Simulation summary

wet-etch step in which aqueous HF2⁻ breaks the Si-O bond of SiH(OH)2-OSiH3 (a cluster representing HSQ), with 3 extra explicit water molecules and 1 M etchant, via an associative route by PBE0-D3(BJ)/SMD//B3LYP-D4 (remark: this method missed its lab check) -> Gibbs energy of the reactant complex relative to the separated reactants (25 °C) 7.4 kJ/mol, Gibbs energy of the first transition state relative to the separated reactants (Si-F forms, 25 °C) 41.4 kJ/mol, Gibbs energy of the intermediate relative to the separated reactants (adduct, 25 °C) 28.7 kJ/mol, Gibbs energy of the second transition state relative to the separated reactants (Si-O breaks and H transfer, 25 °C) 35.3 kJ/mol, Gibbs energy of the product complex relative to the separated reactants (25 °C) 5.6 kJ/mol
F- and NH-containing amorphous Si3N4 after atomic rearrangement, recoil ejection of NH from the surface, outward momentum normal to the surface imparted to the entire NH moiety, attached via 2 N–Si bonds with its N lying 0.68 Å beneath the topmost atom, 1.16 nm² simulation cell, 0 K by r2SCAN (remark: not checked against measurements; a learned potential made the glass) -> frozen-atom removal energy (to take neutral NH far away with every atom frozen) 6.86 eV
fluorosilicate glass (SiOF) with 7% F (modelled as Si36F8O68), one H2O molecule, at one cell's bottleneck, in a ring of 11 Si and 11 O atoms, centred 1.96 Å from the nearest atom of the undisturbed glass, closest contact H to O 2.30 Å by r2SCAN on r2SCAN+rVV10 geometries (remark: not checked against measurements; the glass is a bond-switching model) -> barrier to permeation (highest point of the easiest path through the glass, relative to the free gas) 0.11 eV, barrier to diffusion (highest point of the easiest path through the glass, relative to the lowest site) 0.44 eV
clean mixed-dimer GaP(001)-(2×4) surface, reaction Zn(CH3)2(g) → ZnCH3* + CH3* (dissociative adsorption; ZnCH3 goes to the P atom and CH3 to the Ga atom) at the two atoms of one dimer (bare Ga and bare P), surface cell area 2.36 nm² by RPBE//r2SCAN+rVV10 (remark: not checked against measurements) -> adsorption energy before reaction (negative if bound) 0.24 eV, reaction energy (from the separated reactants to the product) -0.76 eV